We ran r2SCAN+rVV10 on the removal of one surface atom as SiF3(g) on initially bare 4H-SiC(11-20) after adsorption of 18.6 F per nm² (1.07 nm² slab cell) (remark: not checked against measurements; a rebuilt layer, which a real surface needn't reach; an upper bound) and found that its E_removal (easiest site found, any ligands from the surface) is 3.43 eV.
When a Ga atom (neighbours O at 1.87, 1.87 and 1.95 Å; H at 1.57 Å; nearest metal Ga at 3.01 Å; 1.57 Å from the defect) at an O vacancy holding two H (charge +2; as one H on metal and a hydroxyl; the missing O was bonded to 2 Ga and 1 Zn; nearest metals Ga at 1.8 Å, Ga at 2.1 Å, Zn at 2.5 Å, Ga at 2.9 Å and Ga at 3.1 Å) in amorphous gallium-zinc oxide (5:1 Ga:Zn) is calculated with LAK on r2SCAN geometries (remark: such values missed their lab check; a learned potential made the glass), the ⁷¹Ga C_Q is -21.3 MHz and the quadrupole asymmetry parameter η is 0.72.
We ran r2SCAN on an O atom (of a hydroxyl; neighbours Zn at 1.89 Å (which has 4 O), Zn at 1.94 Å (4 O), Zn at 2.05 Å (4 O); H at 1.060 Å; 1.06 Å from the defect) at interstitial H (charge +1; as a hydroxyl; nearest metals Zn at 2.4 Å, Zn at 2.4 Å, Zn at 2.5 Å, Zn at 2.6 Å and In at 2.6 Å) in amorphous indium-zinc oxide (1:2 In:Zn) (remark: such values missed their lab check; a learned potential made the glass) and found that its ¹⁷O quadrupole coupling constant (C_Q) is -2.44 MHz and its quadrupole asymmetry parameter η is 0.25.
When the reaction TiBr4* + Al* → TiBr3* + AlBr* on Al-terminated γ-TiAl(110) precovered with 17.5 Al per nm² (1.37 nm² cell) is calculated with RPBE//rev-vdW-DF2, the E_TS − E_IS, with the reactants adsorbed separately as the initial state is 0.27 eV and the E_TS(covered) − E_TS(clean), both relative to the gas phase is 0.80 eV.
We ran RPBE-D3//r2SCAN+rVV10 on SiH2(NEt2)2 adsorbed on hydroxylated β-Ga2O3(010), with 5.8 terminal OH and 5.8 bridging OH per nm² (coverage 0.49 per nm², reacted: split into SiC8H21N2 (on O) and H (on Ga), 1 Si-H bond opened) (remark: not checked against measurements; other products may be lower) and found that its ΔE_ads, reactive, from the gas phase (exothermic < 0) is -1.22 eV.
We ran rev-vdW-DF2 on SiHCl3* → SiCl3* + H* on the Si-terminated NbSi2(10-12) surface with 3.9 N(CH3)2/nm² preadsorbed (slab cell with a surface area of 1.53 nm²) (remark: the surface itself rearranges; the barrier may be too low, as DFT didn't follow the whole path) and found that its stretched Si-H bond length in the TS geometry (bond breaking) is 2.23 Å, its magnitude of the imaginary frequency at the transition state in the rigid-slab approximation is 86 cm⁻¹, its Bader charge on the adsorbate in the transition state (net) is -0.87 e and its E_ZPE(TS) − E_ZPE(IS) is -0.13 eV.
We ran r2SCAN ΔSCF on a Ti atom (bonded to 4 N at 2.08 to 2.12 Å and 2 O at 2.17 to 2.41 Å; bonded to the added N; in the electrode's outer plane that the polarization points away from) at N on O's site (1.3 Å outside the electrode's outer plane that the polarization points away from) in a stack of TiN(111)/o-Hf0.5Zr0.5O2/TiN(111) capacitor with 5.6 excess O atoms/nm² (remark: atoms' shifts narrowly missed their lab check; one small model of the interface; the oxide has a head-to-head domain wall) and found that its Ti 2p chemical shift relative to the same atom in the absence of the defect is 0.01 eV.
When diffusion of the Co vacancy along the coincidence interface of B20 CoSi(001) with Ru(0001) (surface cell ratio 5:15, misorientation 11.6°, Ru strain ε1 = 2.5%, ε2 = -1.4%) is calculated with PBEsol (remark: the same calculation in r2SCAN missed its lab check; an idealized interface; not relaxed in its magnetic state; the interface was relaxed in a higher electronic state), the migration barrier along [100] is 2.60 eV and the migration barrier along [010] is 2.60 eV.
When the reaction Rh(acac)(cod)* → Rh(acac)* + cod* on Rh(111) precovered with 10.2 H per nm² (1.57 nm² cell, acac: acetylacetonate, cod: 1,5-cyclooctadiene) is calculated with r2SCAN+rVV10//rev-vdW-DF2 (remark: the same calculation in rev-vdW-DF2 missed its lab check on clean surfaces' barriers; the clean surface's value is doubtful; only an estimate, as no saddle converged; the slab's lower magnetic state isn't used), the E_TS(covered) − E_TS(clean), both relative to the gas phase is 0.96 eV.
We ran rev-vdW-DF2//r2SCAN+rVV10 on the removal of one surface atom as HfBr4(g) on initially clean m-HfO2(001) with 11.4 HBr/nm² adsorbed (rearranged structure) (1.05 nm² slab cell) (remark: not checked against measurements; a rebuilt layer, which a real surface needn't reach; an upper bound) and found that its E_removal (easiest site found, any ligands from the surface) is 2.13 eV.
When Sn migration by the vacancy mechanism in Nb [Im-3m] (path: the lowest for long-range travel, on Nb's site, paired with a vacancy of Nb) is calculated with RPBE (remark: an unconfirmed saddle), the migration energy is 0.72 eV.
When an O atom (bonded to 2 In and 2 Zn; 2.83 Å from the defect) at two interstitial H from a split H2 (charge 0; as one H on metal and a hydroxyl; the metals nearest to either H are Zn at 1.6 Å, Zn at 1.9 Å, Ga at 2.3 Å, Zn at 2.5 Å and In at 2.7 Å) in amorphous 3:1:2 indium-gallium-zinc oxide is calculated with r2SCAN (remark: such values missed their lab check; a learned potential made the glass; includes a lasting rearrangement of the glass; the sign means little, as η is near 1), the ¹⁷O quadrupole coupling constant (C_Q) is -1.14 MHz and the quadrupole asymmetry parameter η is 0.91.
We ran HSE06 on r2SCAN geometries on heavily doped InGaZnO4 (R3m) in which 1.4×10²¹ scandium atoms per cm³ replace 11.1% of the zinc atoms (gallium and zinc occupying different crystal layers, neutral dopant superlattice, r2SCAN cell parameters of the undoped host, SOC excluded) (remark: this method missed its lab check) and found that its theoretical E_g(doped) − E_g(undoped), taken between host-like band edges is 0.029 eV.
We ran rev-vdW-DF2 on CH2N(CH2)CH2CH2N adsorbate on Ni2Al3(10-11), Al-terminated (remark: this method missed its lab check) and found that its reaction energy to form it from the gases CH4, NH3 and H2 is 1.88 eV.
When gaseous SeH(NHMe) (name: hydrido(methylamido)selenium) is calculated with binary-encounter-Bethe (BEB) theory on G0W0 levels//ωB97X-D3(BJ) (remark: not checked against measurements), the electron energy at the ionization cross section maximum is 67 eV.
When the Hf-Ca pair (HfY–CaY) in cubic Y2O3 (charge -1, spin 1/2, on the Y site with 6 O at a mean 2.28 Å and the Y site with 6 O at a mean 2.28 Å, about C1 symmetry, nucleus: O with 4 Y at 2.21 to 2.28 Å, 4.16 Å from the atom with the most spin) is calculated with HSE06, the isotropic part of the ¹⁷O hyperfine tensor is -14.3 MHz, the axial component of the ¹⁷O hyperfine tensor, (A∥ − A_iso)/2 is -3.24 MHz, the ¹⁷O NQCC is -0.86 MHz, the η is 0.85, the net spin within the atom's Voronoi cell is 0.063 electrons and the spin-up minus spin-down s occupation in the atom's PAW sphere is 0.002 electrons.